DFT results

Task: estimate the HSE06 without dispersion (on r2SCAN+rVV10's structures) result for ordered Hf0.5Zr0.5S3 [Pm, monoclinic] (scheme: MBD-FI, parts: layers).
Answer: exfoliation energy in HSE06 without a dispersion term -1.9 meV/Å²

Q: What does HSE06 without dispersion (on r2SCAN+D4's structures) give for alpha-GeS (scheme: MBD-FI, parts: layers)?
A: The exfoliation energy in HSE06 without a dispersion term is 7.6 meV/Å².